DFT results

Compound; Symmetry; Method; Result
MgTi23O40; #8; r²SCAN+U; single-crystal elastic constant C46 1.6 GPa
NaLiO2; P63/mmc; r2SCAN; "K/G 1.53; longitudinal elastic wave velocity (vl) 7.10 km s⁻¹; transverse elastic wave velocity vt 4.19 km s⁻¹; mean sound velocity vm 4.64 km s⁻¹; characteristic Debye temperature Θ 641 K; minimal lattice thermal conductivity (k_min) 1.9 W/m·K"
TiCuAl2; P4/mmm; r2SCAN; cell volume per atom 14.4 Å3/atom
Rb3Pa2H2O5; #139; r2SCAN; "average Rb Bader charge 0.82 e; average Pa Bader charge 2.74 e; average O Bader charge -1.31 e; average H Bader charge -0.70 e"